Q: What does r2SCAN on HSE06 geometries give for a beryllium–scandium defect pair (Be_Al–Sc_Al) in wurtzite aluminum nitride (charge 0, spin 1/2, about C1 symmetry, nucleus: Al with 4 N at 1.86 to 1.89 Å, 1.89 Å from the atom with the most spin)?
A: The aluminum-27 nuclear quadrupole coupling eQV_zz/h is 3.98 MHz and the integrated spin magnetization in the atom's Voronoi volume is -0.003 electrons.